r²SCAN+rVV10 predicts that the short-circuited TaN(111)/Pca2_1-Hf0.5Zr0.5O2(001)/TaN(111) heterostructure with each electrode terminated by its Ta plane (8 cation planes thick, ordered alloy, rock-salt TaN strained to fit the film, abrupt single-domain model, polarization counted from cubic fluorite, with 1/2 O removed for each outermost cation at its top interface, polarized away from the top interface, at the interface that the polarization points toward) (remark: not checked against measurements; an electrode reconstructed) has an interfacial O–Ta contact density (O in the film, Ta in the electrode) of 10.1 per nm², a min. contact length (film O to electrode Ta) of 2.00 Å, an average O(film)–Ta(electrode) bond length of 2.13 Å, an interfacial Zr–Ta contact density (Zr in the film, Ta in the electrode) of 15.1 per nm², a min. contact length (film Zr to electrode Ta) of 2.91 Å and an average Zr(film)–Ta(electrode) bond length of 3.32 Å.